Computed values

formula & system & method & remark & result \\
\hline
an α-In2Se3-type monolayer of Al2O3 & uniform polarization reversal at fixed lattice & HSE06 on r2SCAN+rVV10 geometries & not checked against measurements; not at this method's own saddle & polarization switching barrier 91.26 meV per 5-atom cell \\
α-In$_2$Se$_3$-type monolayer of AlInTe$_3$ (Te-Al-Te-In-Te from the bottom) & polar phase with the 4-coordinated metal on the bottom, coherent switching, fixed cell & DFT (r2SCAN) & not checked against measurements & polarization reversal barrier out of the polar state 166.33 meV per 5-atom cell; polarisation back-switching barrier from the reversed form 91.72 meV per 5-atom cell \\
single-layer α-In$_2$Se$_3$-structured Al$_2$SeTe$_2$ with atomic planes Se/Al/Te/Al/Te from the bottom up & polar phase with the 4-coordinated metal on the bottom, coherent switching, fixed cell & HSE06 on r2SCAN+rVV10 geometries & not checked against measurements; not at this method's own saddle & polarization reversal barrier out of the polar state 153.92 meV per 5-atom cell \\